Simulation summary

With DFT-LDA, we obtain for IrRhZn$_{4}$Si$_{2}$ (11-20) (P-6m2) (slab thickness = 8.1 Å) (remark: doubtful: it includes the strain energy of another functional's geometry) a surface energy of 1.92 J/m². Calculations on Ra$_{2}$CaSeO$_{6}$ (110) (Fm-3m) (slab thickness = 5.9 Å) with r²SCAN yield a surface energy of 1.21 J/m². Calculations on the (010) surface of LuBiO4 (C2/c) (5.5 Å film) with r²SCAN+D4 yield a surface energy of 1.54 J/m². With HSE, we obtain for TaCo$_{2}$Ni (100) (I-4m2) (slab thickness = 7.2 Å) (remark: doubtful: it includes the strain energy of another functional's geometry) a surface energy of 2.60 J/m². With HSE, we obtain for the (11-20) surface of ScCuOS (R-3m) (7.2 Å film) a surface energy of 0.72 J/m². Calculations on Sr$_{3}$Mg$_{2}$Al$_{4}$ (110) (C2/m) (slab thickness = 8.8 Å) with HSE (remark: doubtful: it includes the strain energy of another functional's geometry) yield a surface energy of 0.52 J/m². With GAM, we obtain for the (100) surface of Pd7Au5 (C2/m) (12.8 Å film) (remark: doubtful: it includes the strain energy of another functional's geometry) a surface energy of 0.89 J/m². Calculations on AgGaTe$_{2}$ (11-20) (R3m) (slab thickness = 11.1 Å) with PBEsol+D3 (remark: doubtful: it includes the strain energy of another functional's geometry) yield a surface energy of 0.35 J/m². Calculations on Ti$_{4}$CoGe$_{3}$ (101) (I4/mcm) (slab thickness = 6.6 Å) with HISS (remark: doubtful: it includes the strain energy of another functional's geometry) yield a surface energy of 1.99 J/m². Calculations on Co$_{3}$PdNi$_{2}$ (101) (P4/mmm) (slab thickness = 7.3 Å) with HISS (remark: doubtful: it includes the strain energy of another functional's geometry) yield a surface energy of 1.33 J/m². With SevenNet-l3i5 (machine-learned potential), we obtain for Nb$_{2}$Rh$_{3}$Zn (110) (P4/mmm) (slab thickness = 8.1 Å) a surface energy of 1.64 J/m². With SevenNet-0 (machine-learned potential), we obtain for KTlSe$_{2}$ (101) (I4/mcm) (slab thickness = 13.2 Å) a surface energy of 0.24 J/m². Calculations on the (010) surface of Sr2N2Cl (C2/c) (4.1 Å film) with HSE (remark: doubtful: it includes the strain energy of another functional's geometry) yield a surface energy of 0.66 J/m². With GGA-PBEsol, we obtain for Sc$_{4}$Zn$_{3}$Si (10-10) (R-3m) (slab thickness = 5.4 Å) a surface energy of 1.56 J/m². With GGA-PBEsol, we obtain for the (110) surface of Li2PtAl (F-43m) (12.7 Å film) a surface energy of 1.18 J/m². With MS2, we obtain for CuAl2-type Fe$_{2}$B (101) (slab thickness = 4.8 Å) (remark: doubtful: it includes the strain energy of another functional's geometry) a surface energy of 2.84 J/m². With rev-vdW-DF2, we obtain for MnNi$_{3}$ (0001) (P6$_{3}$/mmc) (slab thickness = 8.1 Å) (remark: doubtful: it includes the strain energy of another functional's geometry) a surface energy of 2.25 J/m². With r²SCAN, we obtain for the (010) surface of Mg3SeTe2 (Cc) (20.0 Å film) a surface energy of 0.44 J/m². Calculations on the (10-10) surface of CoIn6Bi2 (P-62m) (20.7 Å film) with r²SCAN+rVV10 (remark: doubtful: the cells may differ in a second way, such as a distortion that only some of them made, so their differences needn't come from the stated change) yield a surface energy of 0.46 J/m². With DFT-LDA, we obtain for Co$_{2}$Ni (100) (I4/mmm) (slab thickness = 3.7 Å) (remark: doubtful: it includes the strain energy of another functional's geometry) a surface energy of 3.35 J/m². Calculations on Sc$_{3}$PdGa$_{2}$ (101) (P4/mmm) (slab thickness = 6.3 Å) with PET-MAD-S 1.6 (machine-learned potential) yield a surface energy of 1.46 J/m². Calculations on HfPdSb (010) (Pnma) (slab thickness = 10.9 Å) with HSE (remark: doubtful: it includes the strain energy of another functional's geometry) yield a surface energy of 1.23 J/m². Calculations on Zr$_{3}$Sn (001) (Cmcm) (slab thickness = 5.1 Å) with r²SCAN yield a surface energy of 1.54 J/m². Calculations on CoPd$_{4}$Al$_{5}$ (110) (P4/mmm) (slab thickness = 8.5 Å) with HISS (remark: doubtful: it includes the strain energy of another functional's geometry) yield a surface energy of 1.47 J/m².